Calculated properties

Formula & Symmetry & Method & Formation energy [eV/atom] \\
\hline
AuAgSe$_{4}$ & #13 & PET-OMAD-S (machine-learned potential) & -0.06 \\